{"formula": "Na7Lu8CuS16", "sg": "Cm", "case": "element: Cu", "xc": "r2SCAN, harmonic", "lowest zone-centre optical mode frequency calculated with r2SCAN (negative if imaginary) [cm-1]": 40, "highest Γ-point phonon frequency without LO-TO splitting (r2SCAN) [cm-1]": 317, "softest cell-doubling zone-boundary phonon in r2SCAN (imaginary frequencies given as negative) [cm-1]": 27, "largest imaginary phonon frequency (r2SCAN, given as negative, 0 if none) [cm-1]": 0, "max. phonon freq. (r2SCAN) [cm-1]": 321, "mode-averaged phonon frequency ω_avg from the r2SCAN meta-GGA [cm-1]": 183}